According to DFT-r2SCAN, BaCaAmSbO6 (C2/c) has an E_f of -2.7 eV per atom.